Calculated properties

[RPBE//rev-vdW-DF2] CH₃CH(CH₃)OH(a) → CH₃CH(CH₂)OH(a) + H(a) on Ru(0001) precovered with 1.3 2,4-dimethylpentadienyl/nm², 1.59 nm² cell, dmpd: 2,4-dimethylpentadienyl (remark: any barrier to entering the layer is left out): energy of the transition state relative to the gas-phase reactant = 1.26 eV